Computed values

| formula | space group | method | result |
|---|---|---|---|
| Hf4Ag3Au | P4mm | r2SCAN | interband ε2 (3 eV) 21; interband ε2 (5 eV) 6.0 |
| Zr2Fe3Ni | P63/mmc | r2SCAN | interband ε2 (0.5 eV) 81; interband ε2 (0.75 eV) 58; interband ε2 (1 eV) 66; interband ε2 (1.25 eV) 51; interband ε2 (1.5 eV) 39; interband ε2 (2 eV) 29 |
| orthorhombic Ca$_{3}$Ni$_{2}$In$_{7}$ | Cmmm, No. 65 | r2SCAN | interband ε2 (3 eV) 8.8; interband ε2 (5 eV) 5.7 |
| Hf6Pt7Al16 | Fm-3m | r2SCAN | interband ε2 (3 eV) 19; interband ε2 (5 eV) 9.5 |
| C14 TiZn2 | P63/mmc | r2SCAN | interband ε2 (0.5 eV) 50; interband ε2 (0.75 eV) 44; interband ε2 (1 eV) 36; interband ε2 (1.25 eV) 30; interband ε2 (1.5 eV) 29; interband ε2 (2 eV) 19 |
| Sc4In3Sn | Pmm2 | r2SCAN | interband ε2 (0.5 eV) 43; interband ε2 (0.75 eV) 24; interband ε2 (1 eV) 22; interband ε2 (1.25 eV) 17; interband ε2 (1.5 eV) 17; interband ε2 (2 eV) 15 |
| rock-salt YBi | Fm-3m | r2SCAN+rVV10 | interband ε2 (3 eV) 13; interband ε2 (5 eV) 8.2 |
| YZr2Pd9 | P4/mmm | r2SCAN | interband ε2 (0.5 eV) 1.7; interband ε2 (0.75 eV) 1.2; interband ε2 (1 eV) 3.9; interband ε2 (1.25 eV) 6.3; interband ε2 (1.5 eV) 14; interband ε2 (2 eV) 37 |
| Nb6IrPt | Pm-3 | r2SCAN | interband ε2 (3 eV) 18; interband ε2 (5 eV) 12 |
| hexagonal Ti$_{4}$SiAsN$_{2}$ | P$\bar{6}$m2, No. 187 | r2SCAN | interband ε2 (0.5 eV) 61; interband ε2 (0.75 eV) 45; interband ε2 (1 eV) 37; interband ε2 (1.25 eV) 35; interband ε2 (1.5 eV) 24; interband ε2 (2 eV) 28 |
| ScFeCoP2 | I-4m2 | r2SCAN | interband ε2 (0.5 eV) 36; interband ε2 (0.75 eV) 36; interband ε2 (1 eV) 35; interband ε2 (1.25 eV) 26; interband ε2 (1.5 eV) 19; interband ε2 (2 eV) 16 |
| hexagonal ZrRuP | - | r2SCAN | interband ε2 (0.5 eV) 37; interband ε2 (0.75 eV) 36; interband ε2 (1 eV) 26; interband ε2 (1.25 eV) 25; interband ε2 (1.5 eV) 22; interband ε2 (2 eV) 21 |
| orthorhombic ScMg$_{5}$ | Cmmm, No. 65 | r2SCAN | interband ε2 (0.5 eV) 96; interband ε2 (0.75 eV) 67; interband ε2 (1 eV) 37; interband ε2 (1.25 eV) 25; interband ε2 (1.5 eV) 20; interband ε2 (2 eV) 20 |
| TaNiRuIr | Pmmm | r2SCAN | interband ε2 (3 eV) 28; interband ε2 (5 eV) 12 |
| cubic Ca$_{12}$Pd$_{6}$Bi | Im$\bar{3}$, No. 204 | r2SCAN | interband ε2 (0.5 eV) 67; interband ε2 (0.75 eV) 50; interband ε2 (1 eV) 28; interband ε2 (1.25 eV) 17; interband ε2 (1.5 eV) 14; interband ε2 (2 eV) 9.7 |
| cubic TaAl$_{7}$ | Fm$\bar{3}$m, No. 225 | r2SCAN | interband ε2 (3 eV) 19; interband ε2 (5 eV) 8.3 |